DFT results

In2SbBi [P4mm], -2.4% biaxial strain in the (110) plane | PBE+D3(BJ) | lattice constant a: 4.890 Å | lattice constant c: 4.666 Å | density: 8.351 g/cm³ | mean distance to the nearest neighbour: 3.072 Å | shortest distance from In to its first shell of neighbours: 3.059 Å | longest distance from In to its first shell of neighbours: 3.738 Å
Si2GeSn [P-4m2, tetragonal], (001) biaxial strain, ε = +1.2% | DFT-LDA | lattice constant a: 4.096 Å | lattice constant c: 5.691 Å | density: 4.305 g/cm³ | mean distance to the nearest neighbour: 2.465 Å | shortest distance from Sn to its first shell of neighbours: 2.555 Å | longest distance from Sn to its first shell of neighbours: 2.555 Å
cubic Sr2ZnMoO6, at 2.5 gigapascals | DFT (PBE) | lattice constant a: 7.971 Å | density: 5.674 g/cm³ | mean distance to the nearest neighbour: 2.112 Å | shortest distance from Mo to its first shell of neighbours: 1.917 Å | longest distance from Mo to its first shell of neighbours: 1.917 Å | change in volume: -1.767 %
CdZnO2 [Pmc21], +2.25% biaxial strain in the (010) plane | DFT (PBEsol) | lattice constant a: 3.456 Å | lattice constant b: 5.816 Å | lattice constant c: 5.615 Å | density: 6.173 g/cm³ | mean distance to the nearest neighbour: 2.038 Å | shortest distance from Cd to its first shell of neighbours: 2.193 Å
alpha-LiAlO2 | DFT (PBE) | lattice constant a: 2.825 Å | lattice constant c: 14.34 Å | density: 3.314 g/cm³ | mean distance to the nearest neighbour: 1.977 Å | shortest distance from Al to its first shell of neighbours: 1.929 Å | longest distance from Al to its first shell of neighbours: 1.929 Å [measured: a = 2.799, c = 14.18 Å (α), density = 3.401 g/cm³ (α)]
MgCo3Ti4O12 [Im-3, cubic] | PBE+U | lattice constant a: 7.465 Å
SmScFe4Si4 [Pma2, orthorhombic] | DFT (PBE) | lattice constant a: 5.116 Å | lattice constant b: 7.198 Å | lattice constant c: 7.666 Å
In2Ga2SbBi3 [Pm, monoclinic], (001) biaxial strain, ε = -2.4% | DFT (PBEsol) | lattice constant a: 4.636 Å | lattice constant b: 4.674 Å | lattice constant c: 9.823 Å | density: 8.722 g/cm³ | mean distance to the nearest neighbour: 2.957 Å | shortest distance from Ga to its first shell of neighbours: 2.889 Å
Sr5Bi3 [P63/mcm, hexagonal] | DFT (PBEsol) | lattice constant a: 9.641 Å | lattice constant c: 7.409 Å | density: 5.931 g/cm³ | mean distance to the nearest neighbour: 3.360 Å | shortest distance from Sr to its first shell of neighbours: 3.312 Å | longest distance from Sr to its first shell of neighbours: 4.101 Å [measured: a = 9.63, c = 7.63 Å (Mn5Si3 type, X-ray diffraction), density = 5.77 g/cm³ (Mn5Si3 type, X-ray diffraction)]
MgCd5S6 [P31m], +1% uniaxial strain along [0001] | DFT (r2SCAN) | lattice constant a: 7.147 Å | lattice constant c: 6.793 Å | density: 4.303 g/cm³ | mean distance to the nearest neighbour: 2.507 Å | shortest distance from Mg to its first shell of neighbours: 2.451 Å | longest distance from Mg to its first shell of neighbours: 2.454 Å
Hf2CN [C2/m], -3% uniaxial strain along [100] | DFT (PBEsol) | lattice constant a: 10.36 Å | lattice constant b: 3.248 Å | lattice constant c: 9.125 Å | density: 13.65 g/cm³ | mean distance to the nearest neighbour: 2.237 Å | shortest distance from C to its first shell of neighbours: 2.215 Å
Fe2Zn4GeSi [P-3m1, trigonal] | DFT (PBE) | lattice constant a: 4.050 Å | lattice constant c: 16.55 Å